Computed values

According to HSE06, a Ga atom occupying a Pb lattice site in In2PbCl2Br2 in P-1 (on 1 of 5 sublattice sites) (remark: doubtful: it includes the strain energy of another functional's geometry) has an energy of substitution of 1.53 eV. According to r2SCAN, a P atom occupying a Si lattice site (site 3 of 4) in ordered Ge0.25Si0.75 in P-4m2 (on 1 of 24 sublattice sites) has an energy of substitution of 0.30 eV. At the LDA level, a Sb atom occupying an Ir lattice site in A15 V3Ir in Pm-3n (on 1 of 8 sublattice sites) (remark: doubtful: it includes the strain energy of another functional's geometry) shows an energy of substitution of 1.46 eV. According to PBEsol, an In atom occupying an Au lattice site in Y5Rh2Au in Fmmm (on 1 of 4 sublattice sites) has an energy of substitution of 0.61 eV. At the r2SCAN level, Sn substituting for Ga in In3Ga2AlSb6 in P-4m2 (1 in 4) (remark: doubtful) shows an energy of substitution of 0.88 eV. According to optPBE-vdW, a Br atom occupying a Se lattice site in Cu3AsSe4 in P-43m (on 1 of 16 sublattice sites) (remark: doubtful: it includes the strain energy of another functional's geometry) has an energy of substitution of -0.62 eV. According to PBEsol, a Cu atom occupying an Ag lattice site (site 2 of 2) in Sc3PdAg3O8 in C2/m (on 1 of 6 sublattice sites) has an energy of substitution of -0.26 eV. According to r2SCAN, a Hf atom occupying a Sb lattice site (3-fold site) in stibnite antimony trisulfide (on 1 of 16 sublattice sites) (remark: doubtful: it includes the strain energy of another functional's geometry) has an energy of substitution of -2.69 eV. At the r2SCAN level, a Rh atom occupying a Ge lattice site (site 2 of 2) in hexagonal iron germanide (on 1 of 18 sublattice sites) (remark: doubtful: it includes the strain energy of another functional's geometry) shows an energy of substitution of 0.24 eV. According to r²SCAN+rVV10, Pt substituting for In in TiAl3-type Pd3In in I4/mmm (1 in 8) has an energy of substitution of 1.97 eV. At the PET-OMat-S (machine-learned potential) level, an Au atom occupying a Mg lattice site (next to 4 Ag and 2 Mg) in Sr2Mg3Ag2 in C2/m (on 1 of 12 sublattice sites) shows an energy of substitution of -0.76 eV. According to PBEsol, a Mn atom occupying a Ni lattice site (site 2 of 2) in TiCoNi6 in P4/mmm (on 1 of 24 sublattice sites) has an energy of substitution of 0.19 eV.